Q: What does r²SCAN give for ScTi₂BiO₆ [No. 107]?
A: The magnetization M is 0.17 Bohr magnetons per atom.

Q: What does HISS give for URuSb₂ [No. 129]?
A: The magnetization M is 0.47 Bohr magnetons per atom.

Task: estimate the r²SCAN result for MnRu₅Al₄ [No. 123].
Answer: magnetization M 0.20 Bohr magnetons per atom

Q: What does LDA give for MnWP₂ [No. 194]?
A: The magnetization M is 0.32 Bohr magnetons per atom.

Task: estimate the PBEsol result for Co₂Ag₂Ir₃ [No. 8] ((001)-plane biaxial strain: -0.8%).
Answer: magnetization M 0.56 Bohr magnetons per atom

Task: estimate the PBEsol result for CrPd₂Ag [No. 123] (16 GPa).
Answer: magnetization M 0.82 Bohr magnetons per atom

Task: estimate the MS1 result for MoCoCu2 [P4/mmm] (on the lattice of MoCoNi2).
Answer: magnetization M 0.72 Bohr magnetons per atom

Q: What does r²SCAN give for Mo₄GaTe₄Se₄ [No. 216]?
A: The magnetization M is 0.08 Bohr magnetons per atom.

Q: What does mBEEF give for FeSnPb [No. 46]?
A: The magnetization M is 0.73 Bohr magnetons per atom.

Task: estimate the TPSS result for MoAu₂ [No. 191].
Answer: magnetization M 0.21 Bohr magnetons per atom

Q: What does PBEsol+SOC give for MoAl₂SbO₈ [No. 65] (remark: not the ground state)?
A: The magnetization M is 0.08 Bohr magnetons per atom.

Q: What does rVV10 give for 1T-vanadium(IV) selenide?
A: The magnetization M is 0.26 Bohr magnetons per atom.

Task: estimate the r²SCAN result for Co₃Al₂ [No. 166] (-0.8% uniaxial deformation along [0001]).
Answer: magnetization M 0.68 Bohr magnetons per atom

Task: estimate the PBEsol result for CuFeS2 [I-4] (+4.5% uniaxial strain along [001], other dimensions held).
Answer: magnetization M 0.00 Bohr magnetons per atom

Task: estimate the WC result for TiAu2Zn [P4/mmm] (on the lattice of TiAu2Al).
Answer: magnetization M 0.22 Bohr magnetons per atom

Task: estimate the TM result for Na₂MnF₆ [No. 162] (ferromagnetic (0001) planes stacked antiferromagnetically).
Answer: magnetization M 0.00 Bohr magnetons per atom

Task: estimate the r²SCAN result for SmMn₂Sn₂ [No. 139] (at the lattice parameters of SmMn₂Ge₂).
Answer: magnetization M 2.61 Bohr magnetons per atom

Task: estimate the LDA result for RuCo3Ag [R3m] (at 2 GPa).
Answer: magnetization M 0.93 Bohr magnetons per atom

Q: What does PBEsol give for BaCoSeSO₈ [No. 8] (spiral magnetic structure, 120° turn angle)?
A: The magnetization M is 0.00 Bohr magnetons per atom.

Task: estimate the SOGGA result for Mn₃Ni₅ [No. 65] (+1% uniaxial deformation along [010]).
Answer: magnetization M 1.64 Bohr magnetons per atom

Task: estimate the PBEsol result for MoZrTi2O8 [P422] (at 4.5 GPa).
Answer: magnetization M 0.17 Bohr magnetons per atom

Task: estimate the MS1 result for FePdSe₄ [No. 12] (ferromagnetic alignment).
Answer: magnetization M 0.18 Bohr magnetons per atom

Q: What does PBEsol+SOC give for FeCo₂Pd [No. 123]?
A: The magnetization M is 1.60 Bohr magnetons per atom.

Task: estimate the vdW-DF-cx result for MgNi₂O₃ [No. 71] (remark: not the ground state).
Answer: magnetization M 0.61 Bohr magnetons per atom

Q: What does HSE06 give for Ag₂MnSiS₄ [No. 121] (uud state)?
A: The magnetization M is 0.21 Bohr magnetons per atom.

Task: estimate the PBEsol+SOC result for EuRh₂ [No. 227] ((001)-plane biaxial strain: -1.2%).
Answer: magnetization M 2.09 Bohr magnetons per atom

Task: estimate the revTPSS result for FeMn [No. 221] (remark: doubtful: the result may owe much to the strain of another method's geometry).
Answer: magnetization M 1.72 Bohr magnetons per atom

Q: What does PBEsol give for Sc₄CoZnAlGa [No. 160]?
A: The magnetization M is 0.07 Bohr magnetons per atom.

Task: estimate the SCAN+rVV10 result for LuVAsO [No. 51].
Answer: magnetization M 0.00 Bohr magnetons per atom

Task: estimate the HSE06 result for MnS2 [Fd-3m].
Answer: magnetization M 1.00 Bohr magnetons per atom

Q: What does HSE06 give for Mo₂IrO₆ [No. 164] (10 GPa) (remark: not the ground state)?
A: The magnetization M is 0.43 Bohr magnetons per atom.

Q: What does PBEsol give for Pd4Ni [R-3m] (spins alternating (0001) planes)?
A: The magnetization M is 0.00 Bohr magnetons per atom.